DFT results

| crystal | space group | theory | result |
|---|---|---|---|
| Ag2CdGeO4 | Pbcn | r²SCAN | calculated band gap Eg 0.69 eV |
| ZrTiO2 | P-6, #174 | r²SCAN | bulk modulus 216 GPa; elastic shear modulus 128 GPa; Young's modulus E 321 GPa |
| BeWMoN4 | R3m, #160 | r²SCAN | V/N 9.1 Å3/atom |
| Ni9N | P312 | r²SCAN | ΔEf 0.04 eV per atom |